cubic MgPd₃H in Pm3̄m, no. 221 | r2SCAN | real part of the dielectric constant at a wavelength of 633 nm 0.54 | imaginary part of the dielectric constant at a wavelength of 633 nm 21
tetragonal Mg₄RhPd in P4/mmm, no. 123 | r2SCAN | real part of the dielectric constant at a wavelength of 633 nm -9.7 | imaginary part of the dielectric constant at a wavelength of 633 nm 8.4